Computed values

According to HSE06 hybrid DFT, CaSe2Zn in R-3m, #166 has a mean electron effective mass of 0.32 m_e.